Simulation summary

PBE predicts that the (001) TiBa2O4 surface in I4/mmm (t_film = 6.7 Å) has an ionization energy of 3.3 eV.